Crystal; Space group; Case; Method; Remark; Enthalpy relative to the P4/mmm phase [meV/atom]
CoPd3; #194; at 4 GPa; WC; doubtful: it includes the strain energy of another functional's geometry; -67.23